Calculated properties

AuGeSb in P2$_1$3, No. 198, cell parameters taken from AuSnSb; DFT-r2SCAN; average nearest-neighbor distance 2.732 Å; avg. NN distance at the Ge site (4 neighbors) 2.729 Å